First-principles data

Na3Bi2O6 (P2) was studied in DFT-r2SCAN, where its cell volume per atom equals 14.6 Å3/atom.

FeAlN2 (Pna21) was studied in DFT-r2SCAN, where its largest site-resolved magnetic moment equals 3.42 μ_B, its saturation magnetization equals 0.00 T and its energy change from FM to the most stable non-FM ordering equals -492 meV per magnetic atom.

Within DFT-HSE06, In4AsP3 (I-42m) is found to have a calculated E_g^dir of 1.16 eV and a calculated SOC-corrected band gap of 1.10 eV.

Re6RuCN2 (P-6m2) was studied in DFT-r2SCAN (remark: with spin-orbit coupling), where its energy above the convex hull of competing phases equals 48 meV/atom.